Simulation summary

r²SCAN+rVV10 gives antipolar orthorhombic (Pbca) Hf0.5Zr0.5O2 co-doped with 9.38 cat.% La and 9.38 cat.% P (fully relaxed Hf13Zr13La3P3O64 supercell, one special quasi-random structure) a mean qB(La) of 2.17 e, a mean qB(Hf) of 2.72 e, a mean qB(Zr) of 2.68 e, a mean qB(P) of 3.85 e and a mean qB(O) of -1.38 e.
r²SCAN+rVV10 gives antipolar orthorhombic (Pbca) Hf0.5Zr0.5O2 with La on 6.25% of the cation sites, compensating vacancies on 1.56% of the O sites and uncompensated vacancies on 3.12% of the O sites (stress-free, one quasi-random Hf15Zr15La2O61 cell) a mean qB(La) of 2.05 e, a mean qB(Hf) of 2.61 e, a mean qB(Zr) of 2.64 e and a mean qB(O) of -1.36 e.